rVV10 run on CaH₂S₂ (P3̄m1) finished: energy of formation = -1.03 eV/atom
optB88-vdW run on C6H12N2O4Sn (C2/c) (remark: doubtful: it includes the strain energy of another functional's geometry) finished: energy of formation = -0.51 eV/atom
DFT (r2SCAN) run on LaYCo₂CSi₂ (Cm) finished: energy of formation = -0.62 eV/atom
r2SCAN-L run on Cu-Co-Pt-Pd compound CuCoPtPd (Pmmm) (remark: doubtful: it includes the strain energy of another functional's geometry) finished: energy of formation = -0.01 eV/atom
r2SCAN+rVV10 run on rubidium potassium silver telluride (RbKAg₂Te₂) (P3̄m1) (remark: doubtful: it includes the strain energy of another functional's geometry) finished: energy of formation = -0.74 eV/atom
GAM run on Sc-Au-Zn compound Sc₂Au₂Zn₃ (C2/m) (remark: doubtful: it includes the strain energy of another functional's geometry) finished: energy of formation = -0.21 eV/atom
r2SCAN+rVV10 run on NiAg2Cu2Al5 (Cm) finished: energy of formation = -0.19 eV/atom
rev-vdW-DF2 run on Zr5SSe5Te4 (P3m1) finished: energy of formation = -1.21 eV/atom